Computed values

We ran LDA on wurtzite CaO with 8 Be on Ca sites in a 16-formula-unit supercell (disorder modeled by one quasirandom supercell at zero stress) (remark: not checked against measurements; the rock-salt cell is probably only metastable; the rock-salt cell is partly reconstructed; the wurtzite cell is probably only metastable; the wurtzite cell's phonons weren't tested) and found that its energy relative to the rock-salt phase is -21.9 meV per formula unit.